Simulation summary

crystal & symmetry & functional & result \\
\hline
tetragonal Ag₂MgSnTe₄ & I4̄, #82 & r²SCAN and r²SCAN+rVV10 & εs 11.3 \\
monoclinic IrSbS₄ & C2/m, #12 & r²SCAN+rVV10 & F_vib(50 K) 45 meV per atom; F_vib(100 K) 42 meV per atom; F_vib(200 K) 30 meV per atom; F_vib(298 K) 8 meV per atom; F_vib(600 K) -100 meV per atom; F_vib(1000 K) -302 meV per atom \\